Compound  Symmetry  Case  Theory  Remark  Solute-vacancy binding energy (positive if they attract) [eV]
OsAl intermetallic  Pm-3m  Mn diffusing by the vacancy mechanism, on Os's site, paired with a vacancy of Os  r2SCAN meta-GGA  not checked against measurements  0.09